[GGA-PBEsol] In5Zn (C2/m): volumetric mass density = 7.426 g/cm³, mean NN distance = 3.176 Å, a = 5.591 Å, b lattice parameter = 9.648 Å, cell parameter along the c axis = 5.636 Å, β (conventional cell) = 109.8 degrees
[r2SCAN+rVV10] Sr2ZnO3 (Immm): atomic volume = 14.7 Å^3/atom
[HSE] Ti4Pt4In2BiSb (I-4), +4.5% uniaxial strain along [110]: calculated direct gap E_g,dir = 1.038 eV
[HSE] Au2ZnSnS3Se (P1): average electron effective mass = 0.44 m_0
[r²SCAN] Rb2SeCl4IBr (I4mm): mean clamped-ion dielectric constant = 3.836, polarization-averaged long-wavelength refractive index = 1.959
[r²SCAN] ZnIn2HfO6 (R3) (remark: without LO-TO splitting): ω_max(Γ) = 670 cm⁻¹
[HSE12s] AgGeSeS2 (C2/m): average DOS within approximately ±0.2 eV of the Fermi level = 0.528 states/eV per atom
[r²SCAN] Be2CdZn2S5 (R3m), +1% biaxial strain parallel to (11-20): lowest zone-centre optic mode frequency (negative when imaginary) = 43.64 cm⁻¹